Computed values

According to PET-OMat-S (machine-learned potential), the (100) surface of Ba2CrO3F in P4/nmm (7.9 Å film) has a surface formation energy of 0.8 J/m2.
At the PET-OMat-S (machine-learned potential) level, a (100)-oriented surface of tetragonal Ta-Rh compound Ta4Rh5 in I4/mmm, no. 139 (film 8.4 angstroms in thickness) shows a surface formation energy of 2.5 J/m2.
According to DFT-r2SCAN, a (11-20)-oriented surface of rhombohedral gold tin antimonide Au2SnSb in R-3m, no. 166 (film 6.1 angstroms in thickness) has a surface formation energy of 0.6 J/m2.
At the DFT-HSE06 level, a (001)-oriented surface of orthorhombic lanthanum tungsten nitride La2WN4 in Fddd, no. 70 (film 9.8 angstroms in thickness) shows a surface formation energy of 1.0 J/m2.
At the MACE-MPA-0 (machine-learned potential) level, a (11-20)-oriented surface of trigonal MgCd3S3Se in P3m1, no. 156 (film 4.1 angstroms in thickness) shows a surface formation energy of 0.3 J/m2.
According to DFT-PBEsol, a (010)-oriented surface of monoclinic yttrium oxide YO2 in C2/m, no. 12 (film 7.4 angstroms in thickness) has a surface formation energy of 1.4 J/m2.
At the DFT-r2SCAN level, the (010) surface of RbCl2F in Cm (4.6 Å film) shows a surface formation energy of 0.1 J/m2.
According to DFT-HSE06, the (100) surface of Ag2GeSTe2 in Cmc21 (13.0 Å film) has a surface formation energy of 0.1 J/m2.
According to DFT-PBEsol, a (11-20)-oriented surface of rhombohedral Fe-Co-Ni compound FeCo2Ni4 in R3m, no. 160 (film 3.7 angstroms in thickness) has a surface formation energy of 2.7 J/m2.
At the HISS+SOC level, a (11-20)-oriented surface of hexagonal strontium palladium antimonide SrPdSb in P-6m2, no. 187 (film 11.3 angstroms in thickness) (remark: doubtful: it includes the strain energy of another functional's geometry) shows a surface formation energy of 0.9 J/m2.
According to DFT-PBEsol, a (010)-oriented surface of orthorhombic barium copper oxide Ba3Cu2O5 in Immm, no. 71 (film 6.1 angstroms in thickness) has a surface formation energy of 0.8 J/m2.
According to r2SCAN+D3(BJ)+SOC, a (10-10)-oriented surface of trigonal Rh-Au-Zn compound Rh2Au3Zn4 in P-3m1, no. 164 (film 3.7 angstroms in thickness) (remark: doubtful: it includes the strain energy of another functional's geometry) has a surface formation energy of 1.8 J/m2.
At the DFT-r2SCAN level, a (001)-oriented surface of monoclinic Co-Cu compound Co6Cu in C2/m, no. 12 (film 7.3 angstroms in thickness) shows a surface formation energy of 2.7 J/m2.
According to PET-MAD-S 1.6 (machine-learned potential), the (001) surface of Ca4PdIn in C2/c (11.2 Å film) has a surface formation energy of 0.7 J/m2.
At the DFT-HSE06 level, the (110) surface of ScAu2Al in Fm-3m (9.2 Å film) (remark: doubtful: it includes the strain energy of another functional's geometry) shows a surface formation energy of 1.2 J/m2.
At the DFT-PBEsol level, a (10-10)-oriented surface of trigonal barium lanthanum selenide BaLa2Se3 in P-3m1, no. 164 (film 11.3 angstroms in thickness) shows a surface formation energy of 1.2 J/m2.
According to r2SCAN+rVV10, a (101)-oriented surface of tetragonal Sc-Ti-In compound Sc4TiIn5 in P4/mmm, no. 123 (film 9.3 angstroms in thickness) (remark: doubtful: it includes the strain energy of another functional's geometry) has a surface formation energy of 1.5 J/m2.
At the DFT (LDA) level, a (001)-oriented surface of cubic strontium rhodium arsenide SrRhAs in P213, no. 198 (film 6.5 angstroms in thickness) (remark: doubtful: it includes the strain energy of another functional's geometry) shows a surface formation energy of 1.1 J/m2.
According to optB88-vdW, a (11-20)-oriented surface of trigonal Rh-Co-Ni-Al compound RhCoNiAl3 in P3m1, no. 156 (film 6.1 angstroms in thickness) (remark: doubtful: it includes the strain energy of another functional's geometry) has a surface formation energy of 1.8 J/m2.
According to DFT-HSE06, a (11-20)-oriented surface of rhombohedral Co-Ni compound Co3Ni in R-3m, no. 166 (film 3.7 angstroms in thickness) (remark: doubtful: it includes the strain energy of another functional's geometry) has a surface formation energy of 1.9 J/m2.
At the DFT (LDA) level, a (110)-oriented surface of tetragonal CdCN2 in I-42d, no. 122 (film 10.3 angstroms in thickness) (remark: doubtful: it includes the strain energy of another functional's geometry) shows a surface formation energy of 0.3 J/m2.
According to DFT-HSE06, a (10-10)-oriented surface of rhombohedral Eu2PBr in R-3m, no. 166 (film 6.1 angstroms in thickness) (remark: doubtful: it includes the strain energy of another functional's geometry) has a surface formation energy of 0.7 J/m2.
At the DFT-r2SCAN level, a (010)-oriented surface of monoclinic strontium scandium copper telluride SrScCuTe3 in P21/m, no. 11 (film 8.4 angstroms in thickness) shows a surface formation energy of 0.5 J/m2.
At the MS-B86bl level, a (001)-oriented surface of orthorhombic titanium zinc nitride Ti2ZnN in Cmcm, no. 63 (film 6.2 angstroms in thickness) (remark: doubtful: it includes the strain energy of another functional's geometry) shows a surface formation energy of 1.7 J/m2.
According to HISS+SOC, a (100)-oriented surface of tetragonal Pt-Ag compound Pt4Ag in I4/m, no. 87 (film 9.4 angstroms in thickness) (remark: doubtful: it includes the strain energy of another functional's geometry) has a surface formation energy of 2.0 J/m2.
According to DFT-PBEsol, a (311)-oriented surface of cubic Sr-Rh compound Sr2Rh in Fm-3m, no. 225 (film 10.9 angstroms in thickness) (remark: doubtful: the cells may differ in a second way, such as a distortion that only some of them made, so their differences needn't come from the stated change) has a surface formation energy of 0.6 J/m2.
According to DFT-r2SCAN, a (110)-oriented surface of chalcopyrite CuBSe2 (film 5.6 angstroms in thickness) has a surface formation energy of 0.3 J/m2.
According to DFT-r2SCAN, a (111)-oriented surface of L12 Co3Pd (film 6.2 angstroms in thickness) has a surface formation energy of 1.9 J/m2.
At the r2SCAN+rVV10 level, a (110)-oriented surface of cubic palladium nickel antimonide PdNiSb in F-43m, no. 216 (film 6.2 angstroms in thickness) shows a surface formation energy of 1.4 J/m2.
According to DFT-PBEsol, a (10-10)-oriented surface of rhombohedral Mg-La-Au-Zn compound Mg2LaAu4Zn in R-3m, no. 166 (film 3.9 angstroms in thickness) has a surface formation energy of 1.1 J/m2.
According to DFT-PBEsol, a (010)-oriented surface of monoclinic barium yttrium oxide Ba2Y2O5 in C2/m, no. 12 (film 4.3 angstroms in thickness) has a surface formation energy of 0.5 J/m2.
According to DFT-r2SCAN, the (11-20) surface of RhCoCu2Al6 in P3m1 (6.1 Å film) has a surface formation energy of 1.6 J/m2.